Simulation summary

Hf0.5Zr0.5O2 (Pca2₁), (011) film, -3% biaxial strain, one Hf16Zr16O64 SQS; r²SCAN+rVV10 (remark: not checked against measurements); mean static dielectric constant at fixed strain: 22.0; out-of-plane static dielectric constant at fixed strain: 23.8; tr(ε∞)/3: 4.92; static dielectric tensor component ε11 at fixed strain, with 1 along the long axis a: 18.3; εb at fixed strain (static): 23.7; static dielectric constant along the polar c axis at fixed strain: 24.0
amorphous InGaZnO4 of low density (4.75 g/cm³), In atom (bonded to 5 O; 3.22 Å from the defect) at interstitial H (charge -1; as H on metal; nearest metals Ga at 1.7 Å, In at 2.0 Å, In at 2.4 Å, In at 3.2 Å and Ga at 3.4 Å); HSE06 on r²SCAN geometries (remark: such values missed their lab check, which had only other elements; a learned potential made the glass; usually not the lowest form at this charge); ¹¹⁵In C_Q: -103 MHz
Ge(OH)3-OSi(OH)3 + HF + H3O⁺ reaction (aqueous, Ge-O cleavage, SiGe oxide cluster model), associative route in 1 M pre-associated etchant with 3 extra explicit solvent waters, an alternative to the lowest-lying route located; PBE0-D3(BJ)/SMD//B3LYP-D4 (remark: this method missed its lab check); free energy of activation ΔG_act (25 °C, max. rise from reactants or any prior minimum): 35.4 kJ/mol
Ru(0001) (clean surface), C atom (in C5H4; bonded to H and 2 C, and to Ru of the surface; C-C 1.41 to 1.47 Å, C-surface Ru 2.46 Å; one of 2 alike) of the adsorbed product of the step C5H5* → C5H4* + H* (earlier: Cp is adsorbed alone), coverage = 0.99/nm2; r²SCAN ΔSCF on r²SCAN+rVV10 geometries (remark: not checked against measurements; the product may have lower forms); core-level C 1s binding-energy shift (relative to C bonded to H and 2 C in gaseous CpH, 1.35 and 1.46 Å from its heavy neighbours, after adding the adsorbate-free surface's work function): -1.21 eV; initial-state part of the C 1s shift (relative to C bonded to H and 2 C in gaseous CpH, 1.35 and 1.46 Å from its heavy neighbours, after adding the adsorbate-free surface's work function): 1.97 eV; final-state (screening) part of the C 1s shift (relative to C bonded to H and 2 C in gaseous CpH, 1.35 and 1.46 Å from its heavy neighbours, after adding the adsorbate-free surface's work function): -3.18 eV